DFT results

## NaZn13-type LaCo13
r²SCAN results
mean Bader basin volume (La): 19.9 Å³
mean Bader basin volume (Co): 12.0 Å³

## ZrFe2P2 (I4/mmm)
r²SCAN results
mean Bader basin volume (Zr): 12.9 Å³
mean Bader basin volume (Fe): 10.4 Å³
mean Bader basin volume (P): 14.6 Å³

## ScMnGa5 (P4/mmm)
r²SCAN results
mean Bader basin volume (Sc): 11.3 Å³
mean Bader basin volume (Mn): 12.8 Å³
mean Bader basin volume (Ga): 18.7 Å³

## CuAlGe2S6 (C2/c)
r²SCAN results
mean Bader basin volume (Cu): 14.2 Å³
mean Bader basin volume (Al): 5.4 Å³
mean Bader basin volume (Ge): 13.3 Å³
mean Bader basin volume (S): 29.2 Å³

## Co3Rh (P63/mmc)
r²SCAN results
mean Bader basin volume (Co): 10.5 Å³
mean Bader basin volume (Rh): 15.1 Å³

## BiBr2F (Immm)
r2SCAN+rVV10 results
mean Bader basin volume (Bi): 20.6 Å³
mean Bader basin volume (Br): 39.4 Å³
mean Bader basin volume (F): 18.5 Å³

## Gd4IrCd (F-43m)
r²SCAN results
mean Bader basin volume (Gd): 24.0 Å³
mean Bader basin volume (Ir): 33.4 Å³
mean Bader basin volume (Cd): 32.5 Å³

## Ac3AlS6 (Cmc21)
r2SCAN+rVV10 results
mean Bader basin volume (Al): 5.4 Å³
mean Bader basin volume (Ac): 24.9 Å³
mean Bader basin volume (S): 33.6 Å³

## Fe4RhAl5 (Pmmm)
r²SCAN results
mean Bader basin volume (Fe): 17.4 Å³
mean Bader basin volume (Rh): 22.6 Å³
mean Bader basin volume (Al): 6.8 Å³

## MnTi3Sn2(PO4)6 (R3)
r2SCAN+U results
mean Bader basin volume (Mn): 10.2 Å³
mean Bader basin volume (Ti): 6.8 Å³
mean Bader basin volume (Sn): 24.2 Å³
mean Bader basin volume (P): 2.8 Å³
mean Bader basin volume (O): 15.7 Å³

## Ti5Ga2As2 (Cmce)
r²SCAN results
mean Bader basin volume (Ti): 11.4 Å³
mean Bader basin volume (Ga): 20.8 Å³
mean Bader basin volume (As): 24.5 Å³

## PaCo2Ni (P4/mmm)
r²SCAN results
mean Bader basin volume (Pa): 17.6 Å³
mean Bader basin volume (Co): 12.2 Å³
mean Bader basin volume (Ni): 12.4 Å³

## Y3AgZn (Cmcm)
r²SCAN results
mean Bader basin volume (Y): 21.3 Å³
mean Bader basin volume (Ag): 32.1 Å³
mean Bader basin volume (Zn): 29.5 Å³

## Mn7GaN2 (P4/mmm)
r²SCAN results
mean Bader basin volume (Mn): 12.5 Å³
mean Bader basin volume (Ga): 17.9 Å³
mean Bader basin volume (N): 9.6 Å³

## Cs6Au2IBr3 (C2/m)
r2SCAN+rVV10 results
mean Bader basin volume (Cs): 41.1 Å³
mean Bader basin volume (Au): 52.8 Å³
mean Bader basin volume (I): 60.8 Å³
mean Bader basin volume (Br): 48.7 Å³

## HfIn2 (Pnma)
r²SCAN results
mean Bader basin volume (Hf): 18.3 Å³
mean Bader basin volume (In): 23.7 Å³